Compound; Space group; Case; Theory; Result
Cu6SnWSe4S4; Imm2; -; vdW-DF3-opt1; ΔE_mix vs. F-43m Cu6SnWSe8 and F-43m Cu6SnWS8 1.904 meV atom⁻¹
CoIn2; P4/mmm; -; r²SCAN+rVV10; ΔEf 0.0 eV per atom
K2TlInCl8; I-4; under 3 GPa pressure; HSE06; computed minimum direct band gap 4.004 eV
ScGaAlN3; Imm2; at 5 GPa; LDA; cell volume per atom 9 Å³ per atom